compound, space group, theory, "computed gap between filled and empty bands at the mesh's k-points, which can be wider than the band gap (0 if under 0.1 eV) [eV]"
Co3Ni9O16, P-4m2, r²SCAN, 0.00
orthorhombic Cr2YLiO6, Pmn2_1, PBE+U, 0.61